crystal	case	functional	shortest bond from adsorbate Zr to surface Pt [Å]
Zr(NEtMe)4 adsorbed on bare Pt(111)	non-dissociative adsorption, θ = 0.60 nm⁻²	rev-vdW-DF2	2.84